Simulation summary

Ga2AlN3 in R3 by LDA → average electron effective mass 0.22 m_0
ordered Zr0.75Hf0.25O2 in P-4m2, ε_biax = +2% in the (001) plane, all other strains zero by PBE → average electron effective mass 0.82 m_0